First-principles data

When hydrogen adatom on chlorine-precovered ruthenium (0001) (6.9 × 10¹⁴ Cl atoms/cm²) (lateral cell area: 1.02 nm²) is calculated with rev-vdW-DF2, the net Bader charge on the adsorbate is -0.22 e, the work function change on adsorption is -0.05 eV and the highest harmonic wavenumber of the adsorbate is 1149 cm-1. When the gas-phase dissociative electron attachment e⁻ + AsCl2(NEt2) → AsCl2 + NEt2⁻ is calculated with r²SCAN-D4//ωB97X-D3(BJ) (remark: not checked against measurements), the thermochemical threshold energy at 0 K is 1.70 eV. We ran rev-vdW-DF2//r²SCAN+rVV10 on the etch step (*Si)SiCl3 → *SiCl + SiCl2(g) (SiCl2 leaving; once the site has reacted with 2 Cl2) on Si(100)-(2×1), with one Cl on each dimer atom (1.18 nm² cell) (remark: r2SCAN+rVV10 missed its lab check on barriers; includes the strain of a crowded layer) and found that its activation barrier is 0.72 eV, its reverse barrier (from the adsorbed products) is 0.30 eV and its overall barrier (largest rise from any state to a later one, desorption included) is 0.72 eV. We ran PBE0-D3(BJ)//ωB97X-D3(BJ) on the gas-phase DEA channel C$_{3}$H$_{6}$ + e⁻ → C$_{2}$H$_{3}$⁻ + CH$_{3}$ (parent molecule: propene) (remark: not checked against measurements) and found that its thermochemical threshold energy at 0 K is 3.72 eV. When the reaction Hf(Me2amd)* + H(Me2amd)(g) → Hf(Me2amd)2* + H* (on O) (Me2amd = N,N'-dimethylacetamidinate) at a top Hf atom (originally bonded to 5 O) on bare amorphous HfO2 (1.19 nm² cell) is calculated with HSE06-D3(BJ)//r²SCAN+rVV10 (remark: not checked against measurements; a state may be metastable; one patch of a glass that a learned potential made), the reaction energy of the ligand's uptake is -0.51 eV. We ran a collision-limit estimate on ωB97M-V//PBE0-D3(BJ) on the gas-phase reaction SiH3Cl → SiH2Cl + H (remark: not checked against measurements) and found that its log10 of an upper bound on the high-pressure rate constant in s⁻¹ (200 °C) is -25.4, its log10 of an upper bound on the high-pressure rate constant in s⁻¹ (300 °C) is -17.9 and its log10 of an upper bound on the high-pressure rate constant in s⁻¹ (400 °C) is -12.7. We ran HSE06 on a nitrogen dopant on an oxygen site next to a silicon dopant on an indium site in cubic In$_{2}$O$_{3}$ (charge +1, spin 1/2, on the In site with 6 O at a mean 2.19 Å, about C1 symmetry, nucleus: In with 1 N at 2.08 Å and 5 O at 2.16 to 2.48 Å, 2.08 Å from the atom with the most spin) (remark: this charge is never the stable one; the isotropic part lacks core polarization) and found that its principal ¹¹⁵In hyperfine value (smallest in size) is -255 MHz, its principal ¹¹⁵In hyperfine value (middle in size) is -258 MHz and its principal ¹¹⁵In hyperfine value (largest in size) is -266 MHz. We ran LAK on r²SCAN geometries on a Zn atom (bonded to 4 O; 3.49 Å from the defect) at an O vacancy (charge 0; the missing O was bonded to 1 Ga and 2 Zn; nearest metals Ga at 1.5 Å, Zn at 1.6 Å, Zn at 2.0 Å, Zn at 3.5 Å and Zn at 3.6 Å) in amorphous In-Ga-Zn oxide (In:Ga:Zn = 1:1:2) (remark: such values missed their lab check; a learned potential made the glass; the sign means little, as η is near 1) and found that its quadrupole coupling C_Q of ⁶⁷Zn is 23.6 MHz. We ran HSE06 on a boron dopant on a silicon site next to a hydrogen interstitial in sinoite (Si$_{2}$N$_{2}$O) (charge +1, spin 1/2, about C1 symmetry, nucleus: B with 1 O at 1.43 Å and 3 N at 1.52 to 1.70 Å, part of the defect, 1.64 Å from the atom with the most spin) (remark: in a test radical the isotropic part was over 25% off the all-electron value) and found that its principal ¹¹B hyperfine value (smallest in size) is -12.3 MHz, its principal ¹¹B hyperfine value (middle in size) is -17.3 MHz, its principal ¹¹B hyperfine value (largest in size) is -18.6 MHz and its core-polarization part of the isotropic ¹¹B hyperfine coupling is 1.76 MHz. We ran ωB97M(2) with measured sublimation enthalpies on the reaction IrCp(CO)2(g) + 23/2 N2O(g) → Ir(s) + 5 CO2(g) + 2 CO(g) + H2(g) + 23/2 N2(g) + 3/2 H2O(g) (remark: the same calculation in ωB97M-V missed its lab check) and found that its reaction enthalpy at 298 K is -33.75 eV. When BaF$_{2}$ (Fm$\bar{3}$m, #225) (structure prototype: CaF2) is calculated with r²SCAN, the Bader charge of Ba (on the site beside 8 F) is 1.71 e and the Bader charge of F (on the site beside 4 Ba and 6 F) is -0.86 e. When the Al adatom on the Al-terminated (100) surface of CsCl-type RuAl (unreconstructed surface, lowest-energy termination) is calculated with RPBE (remark: the same calculation in r2SCAN missed its lab check on pure metals' adatoms; uses lower magnetic states in which it wasn't relaxed), the migration barrier is 0.35 eV and the activation energy of diffusion, formation plus migration (stoichiometric crystal at 300 °C) is 2.23 eV. We ran rev-vdW-DF2//r²SCAN+rVV10 on atomic H adsorbed on GaN(10-10), with one OH on each top Ga and one H on each top N (coverage of 1.01 × 10¹⁴ cm⁻²) (remark: not checked against measurements; a self-trapped state could be lower; the gap nearly closes, so it's sensitive to the cell and method) and found that its adsorption energy (negative if bound) is -1.09 eV and its adsorption energy (against half a free H2 molecule) is 1.34 eV. When tetragonal P42/nmc Hf$_{0.5}$Zr$_{0.5}$O$_{2}$ with Ca substituting 9.38% of the cation sites and charge-compensating vacancies on 4.69% of the O sites (cell and ions relaxed to zero stress, single Zr$_{15}$Hf$_{14}$Ca$_{3}$O$_{61}$ SQS cell) is calculated with HSE06 (remark: not checked against measurements; the tetragonal cell is distorted, and is tetragonal only on average; nearer to cubic than to tetragonal), the computed band gap (counting any defect levels) is 5.5 eV. We ran ωB97X-D3(BJ) on the product complex of the gas-phase silylation MoO2I2 + Si2H6 → MoO2(SiH3)I + SiH3I (singlet) and found that its Si-I distance (bond that the reaction forms) is 2.47 Å and its Si-I Mayer bond order (bond that the reaction forms) is 0.98. When the reaction Al(CH3)2* + MoO2Br2* → Al(CH3)2Br* + MoO2Br* on Mo(110) is calculated with harmonic transition-state theory on r²SCAN+rVV10//rev-vdW-DF2 (remark: the same calculation in rev-vdW-DF2 missed its lab check on barriers; only an estimate, as no saddle converged; a reactant or product has no intact minimum), the log10 of the forward rate constant in s⁻¹ (200 °C, per site at unit coverages) is 8.2, the log10 of the forward rate constant in s⁻¹ (300 °C, per site at unit coverages) is 8.8 and the log10 of the forward rate constant in s⁻¹ (400 °C, per site at unit coverages) is 9.3. When the gas-phase dissociative ionization e⁻ + GaF3(thf) → GaF3 + THF⁺ + 2 e⁻ (thf: tetrahydrofuran) is calculated with B2GP-PLYP-D3(BJ)//ωB97X-D3(BJ) (remark: not checked against measurements), the thermochemical threshold energy at 0 K is 10.82 eV. When the reaction Ru(tmm)(CO)3 → C7H5O3Ru* + H* (by C-H scission; Ru(tmm)(CO)3 = tricarbonyl(trimethylenemethane)ruthenium) at a full inhibitor layer of aniline (bound by aniline → C6H6N* + ½ H2; 2.0 per nm²) on bare (110) face of tungsten (10 Pa gas pressure, 1.48 nm² cell) is calculated with transition-state theory on r²SCAN+rVV10 (remark: not checked against measurements; with estimated vibrations), the Arrhenius activation energy of the reaction from the adsorbed state (250 °C) is 3.62 eV, the log10 of the prefactor of the reaction from the adsorbed state in s⁻¹ (250 °C) is 13.1, the log10 of the rate constant of the reaction from the adsorbed state in s⁻¹ (250 °C) is -21.8 and the log10 of the reaction probability per collision (250 °C) is 0.0. We ran RPBE//r²SCAN+rVV10 on the reaction H* + H* → H2(g) (recombinative desorption) at neighbouring atoms of two dimers in one row (Si-H and Si-H) on H-passivated Si(001) (2×1) in which the first atom's dimer partner is one As atom (hydrogen-free arsenic atom, 2.36 nm² lateral cell) (remark: r2SCAN+rVV10 missed its lab check on barriers) and found that its activation barrier is 2.14 eV, its reverse barrier (from the adsorbed products) is 0.01 eV and its overall barrier (largest rise from any state to a later one, desorption included) is 2.14 eV. When the aqueous cleavage of the B-N bond of B(OH)2-NHSiH3 (a cluster model of SiBN) by acid hydrolysis with H3O⁺ (3 further explicit waters, etchant at 1 mol/L, an alternative to the lowest path found, associative path) is calculated with DLPNO-CCSD(T)/CBS//B3LYP-D4 plus ωB97M-V/SMD solvation (remark: this method missed its lab check), the Gibbs energy barrier at 25 °C (largest rise from the reactants or any minimum reached first) is 52.1 kJ/mol. We ran PBE0-D3(BJ)//ωB97X-D3(BJ) on gas-phase negative ion formation via e⁻ + ZrF$_{2}$(OH) → ZrF(OH) + F⁻ (remark: not checked against measurements; a ground state's spin is unsure) and found that its thermochemical threshold energy at 0 K is 3.57 eV. When the gas-phase conversion of TiI4 to Ti(NH2NH)I3 via protonolysis by N2H4 with release of HI is calculated with ωB97X-D3(BJ), the Ti-I distance (reacting bond in the first reactant) is 2.49 Å, the Ti-I Mayer bond order (reacting bond in the first reactant) is 1.33, the Hirshfeld charge on the Ti in the first reactant is 0.17 e, the H-N distance (reacting bond in the second reactant) is 1.02 Å and the H-N Mayer bond order (reacting bond in the second reactant) is 0.99. We ran CCSD(T)//ωB97X-D3(BJ) on the gas-phase dissociative electron attachment e⁻ + AlH2(OiPr) → AlH2 + OiPr⁻ (remark: not checked against measurements) and found that its thermochemical threshold energy at 0 K is 3.27 eV. We ran PBEsol (partly with r²SCAN force constants) + T-matrix and Boltzmann transport on a beryllium dopant on an aluminum site in α-Al$_{2}$O$_{3}$ (R$\bar{3}$c, #167) (orientationally averaged, 1×10²⁰ cm⁻³ defects in the -1 charge state, Be displaced from the lattice site on relaxation, without phonon–carrier scattering) (remark: the same calculation in r2SCAN missed its lab check on dopants that give free carriers; the defect's scattering is probably a little low) and found that its reduction of the lattice thermal conductivity at 300 K is 13 % and its added thermal resistivity at 300 K is 4.2 m K/kW.